First-principles data

We ran DFT-r2SCAN on the (110) surface of L-Mg2NF (5.9 Å film) and found that its CBM depth below vacuum is 2.8 eV.